DFT results

compound  symmetry  method  volume [Å³/atom]
Mg6AuGa  I4/mmm  PBEsol  20